DFT results

When the reaction [C4H9S]* + HfCp(OMe)3 → OMe* + [C4H9S]Hf(C5H5)(OMe)2 (HfCp(OMe)3 = (cyclopentadienyl)trimethoxohafnium) at a full inhibitor layer of butanethiol (bound by BuSH + OH* → C4H9S* + H2O; 3.3 per nm²) on amorphous HfO2 surface bearing 6.7 OH groups per nm² (1.19 nm² supercell, gas pressure 10 Pa) is calculated with transition-state theory on optB88-vdW//r2SCAN+rVV10 (remark: not checked against measurements; from a constrained structure, not a true saddle; one patch of a glass that a learned potential made; with estimated vibrations), the Arrhenius activation energy of the reaction from the adsorbed state at 250 °C is 0.35 eV, the log10 of the forward rate constant from the adsorbed state (s⁻¹) at 250 °C is 3.9 and the log10 of the reactive sticking coefficient at 250 °C is -6.3.
We ran transition-state theory on rev-vdW-DF2//r2SCAN+rVV10 on the reaction Mn(EtCp)2 → Mn(EtCp)* + EtCp* (Mn(EtCp)2 = bis(ethylcyclopentadienyl)manganese) on clean Ru(0001) (1.01 nm² supercell, gas pressure 10 Pa) (remark: this method missed its lab check on sticking probabilities; crowded by its periodic images; from a constrained structure, not a true saddle; the adsorbed molecule has a nearly broken bond; with estimated vibrations) and found that its log10 of the forward rate constant from the adsorbed state (s⁻¹) at 250 °C is 7.8.
We ran ωB97M-V//r2SCAN+rVV10 on the reaction O-H* + Hf(MeCp)2Me(OMe) → O-Hf(MeCp)2Me* + MeOH (Hf(MeCp)2Me(OMe) = methoxo(methyl)bis(methylcyclopentadienyl)hafnium) on SiO2 (amorphous, dried, strained exposed Si, 1.4 free OH/nm²) (1.45 nm² supercell) (remark: not checked against measurements; one patch of a glass that a learned potential made; the gaseous product is hardly bound there; the slab has a lower form) and found that its E(adsorbed products) − E(separated reactants) is -1.14 eV.
When the reaction C2H6ClSi* → CH3* + CH3ClSi* at a full inhibitor layer of dichlorodimethylsilane (bound by SiMe2Cl2 → SiC2H6Cl* + Cl*; 1.7 per nm²) on clean TiN(100) surface (1.78 nm² supercell) is calculated with optB88-vdW//r2SCAN+rVV10 (remark: r2SCAN+rVV10 missed its lab check on layers' densities and losses; the products may lie far above their lowest places), the heat of reaction at the DFT energy level (ΔE), to adsorbed products is 1.33 eV.
When the reaction MoO2Cl2 → MoOCl2* + O* at a full inhibitor layer of butanethiol (bound by BuSH → C4H9S* + ½ H2; 6.1 per nm²), less one molecule per cell, on clean W(110) (1.48 nm² supercell) is calculated with optB88-vdW//r2SCAN+rVV10 (remark: not checked against measurements; the reference layer relaxed to a lower form), the E(adsorbed products) − E(separated reactants) is -3.96 eV.
We ran r2SCAN+rVV10 on dimethylbis(methylcyclopentadienyl)hafnium adsorbed on a full inhibitor layer of aniline (bound by aniline → C6H6N* + ½ H2; 5.4 per nm²), less one molecule per cell, on clean Cu(111) (1.48 nm² supercell) (remark: not checked against measurements) and found that its energy change on adsorption of the intact molecule (negative if bound) is -0.69 eV.